DFT-r2SCAN run on NpRb₃F₆ (P2₁/c) finished: μ_Np = 3.42 μ_B